First-principles data

c-boron nitride, cobalt on the boron site (Co<sub>B</sub>), charge -1, spin 3/2, about Td symmetry, nucleus: Co with 4 N at 1.82 Å, part of the defect and with the most spin
functional: PBEsol on HSE06 geometries
remark: transition-metal guests' couplings missed their lab check; the orbital term is left out, and may be large
isotropic hyperfine coupling constant of ⁵⁹Co: -67.8 MHz
⁵⁹Co anisotropic HFCC T (A<sub>∥</sub> = a<sub>iso</sub> + 2T): 0.00 MHz